In experiments on Fe2 O4 Ti1 (ulvöspinel, Fd-3m), the density is 4.78 g/cm³ (specific gravity of mineral). With r2SCAN+U, we obtain for Fe2 O4 Ti1 (space group Imma) a density of 4.74 g/cm³ and an energy above competing phases of 22 meV/atom.

With GGA-PBE, we obtain for Ir1 Te1 Th2 (space group P6₃/mmc) a density of 11.00 g/cm³, an energy above competing phases of -91 meV/atom, a cohesive energy of 6.72 eV/atom and a states at Fermi level of 0.82 per eV per atom.

With r2SCAN+rVV10, we obtain for Ga4 Hg3 Se9 (space group P1) a density of 6.37 g/cm³, an energy above competing phases of 10 meV/atom and a cohesive energy of 2.96 eV/atom.

Calculations on Cl1 K1 Rb1 (space group R3m) with r2SCAN+rVV10 yield a density of 1.86 g/cm³, an energy above competing phases of 66 meV/atom, a cohesive energy of 2.48 eV/atom and a states at Fermi level of 0.27 per eV per atom.

Calculations on Cu1 F7 K1 Zr1 (space group Cmcm) with r²SCAN yield a density of 4.06 g/cm³, an energy above competing phases of 5 meV/atom and a cohesive energy of 4.89 eV/atom.

With r²SCAN, we obtain for Cs2 F6 In1 Tl1 (space group C2/m) a density of 5.51 g/cm³, an energy above competing phases of -10 meV/atom and a cohesive energy of 3.89 eV/atom.

With r²SCAN, we obtain for Co1 Rh1 Si2 Sr1 (space group P4/nmm) a density of 5.82 g/cm³, an energy above competing phases of 10 meV/atom, a cohesive energy of 4.97 eV/atom and a states at Fermi level of 0.34 per eV per atom.

Calculations on Mn4 Rh5 Sb1 (space group C2/m) with r2SCAN+rVV10 yield a density of 9.90 g/cm³, an energy above competing phases of -2 meV/atom, a cohesive energy of 5.09 eV/atom and a states at Fermi level of 0.34 per eV per atom.

As measured, S2 Ta1 (hexagonal, P63/mmc) has a density of 6.86 g/cm³. As measured, S2 Ta1 (phase not stated) has a cohesive energy of 5.87 eV per atom. Calculations on S2 Ta1 (space group P6₃/mmc) (spin polarization neglected) with GGA-PBE yield a density of 6.01 g/cm³, a cohesive energy of 5.82 eV/atom and a states at Fermi level of 0.81 per eV per atom.

With r²SCAN, we obtain for O13 P4 Sr3 (space group P1) a density of 3.49 g/cm³, an energy above competing phases of 44 meV/atom and a cohesive energy of 5.64 eV/atom.

With r2SCAN+U, we obtain for Li1 O4 Ti2 (space group C2/m) a density of 3.66 g/cm³ and an energy above competing phases of 38 meV/atom.

With GGA-PBEsol, we obtain for Ir1 O4 Os1 (space group I4₁md) a density of 11.74 g/cm³ and a states at Fermi level of 0.44 per eV per atom.